First-principles data

With r2SCAN+U+rVV10, we obtain for K3TiBr6 (P21/c) a mean spins with what they induce (Ti) of 1 μB.
With r2SCAN, we obtain for ZnTiWO6 (P-31c) an elastic constant (C11) of 332 GPa, an elastic constant (C12) of 159 GPa, an elastic constant (C13) of 79.7 GPa, an elastic constant (C33) of 191 GPa, an elastic constant (C44) of 42.9 GPa and an elastic constant (C15) of -14.7 GPa.
With r2SCAN shifted to the HSE06 gap, we obtain for BaN4O4Si4Sr (No. 1) an onset of direct absorption at 1 per μm of 6.32 eV, a theoretical onset above band gap of 0.54 eV, an onset of direct absorption at 10 per μm of 7.08 eV, a direct absorption at 589 nm of 0.00 per μm and an efficiency of an ideal solar cell 0.5 μm thick by direct absorption of 0.0 %.
With r2SCAN+rVV10, we obtain for CuIn3P2Te2 (No. 115) a hole mass (in the ab plane) of 0.35 m_e and a hole mass (along c) of 1.1 m_e.